Calculated properties

At the r2SCAN level, the (100) surface of Au2CuSn3 in C2/m (6.5 Å film) shows a surface energy γ of 0.85 J/m^2.
According to PET-MAD-S 1.6+D3(BJ) (machine-learned potential), Y6C3Br4Cl2 in P-1 has a volume per atom of 23.2 Å3/atom.
At the r2SCAN level, Mo substituting for Fe (site 1 of 4) in Fe4Co4PtNi in P4mm (1 in 16) (remark: doubtful) shows a net spin magnetic moment per cell of 78.62 μB.
At the PBEsol level, a neutral O interstitial in La2Ir4Sn3Sb in P-4m2 (30-atom cell, from the pure elements) shows a formation enthalpy of -2.20 eV.
According to HSEsol, TiP2S6 in R3 has a calculated direct gap Eg,dir of 2.267 eV.
At the HSE03 level, La2SiGe in P21/m shows a density of states within about 0.4 eV of the Fermi energy of 0.666 states/eV per atom and an alloy formation enthalpy from the Cmcm parent compounds LaGe and LaSi of 7.551 meV/atom.
At the PET-OMat-S (machine-learned potential) level, Sb on the S site (Sb_S) in Hf3SSe3Te2 in P3m1 (1 of 4 replaced) (remark: doubtful: it includes the strain energy of another functional's geometry) shows a substitution energy of 2.82 eV.
According to r2SCAN, NdScGe in I4/mmm has a formation enthalpy of -0.85 eV/atom.
At the HSE06 level, Mo on the Nb site (Mo_Nb) in Hf4NbC4 in I4/m (1 of 4 replaced) shows a substitution energy of 1.04 eV.
According to HISS, a slab model of the (110) surface of HfAuAg (approximately 8 Å thick, with Cd on the outermost Ag sites) has a density of states within about 0.2 eV of the Fermi energy of 0.480 states/eV per atom.
According to PBEsol, the (100) surface of KLiS in P4/nmm (17.1 Å film) has an E_vac − E_CBM of 1.55 eV.
At the PBEsol+DMFT level, Cu on the Co site (Cu_Co) (site 3 of 5) in Co5Pt2Ni in R3m (20% Cu substitution) shows a highest long-lived on-site d-electron moment in the paramagnetic (PM) phase of 1.534 μB and a maximum instantaneous local moment of a d shell of 1.885 μB.
At the HSE06 level, the TiW2(1 0 0) surface in I4/mmm (film thickness 11.0 Å) (remark: doubtful: it includes the strain energy of another functional's geometry) shows a surface energy γ of 3.31 J/m^2.
According to r2SCAN, SrScAu2Zn2 in C2/m has a density of states within about 0.4 eV of the Fermi energy of 0.675 states/eV per atom, a shear modulus (VRH average) of 18.58 GPa, an E_Hill of 51.18 GPa, a Poisson's ratio (Voigt–Reuss–Hill average) of 0.377, a polycrystalline P-wave velocity of 3.337 km/s and a transverse elastic wave velocity in the polycrystal of 1.482 km/s.
According to PBEsol, a neutral Fe-on-Ga antisite (Fe_Ga) in FeCo2Ga4 in I4/mmm (28-atom supercell, elemental reference states) has a formation enthalpy of 0.79 eV.
At the LDA level, CsNa2Bi in Fm-3m shows a calculated direct gap Eg,dir of 0.192 eV.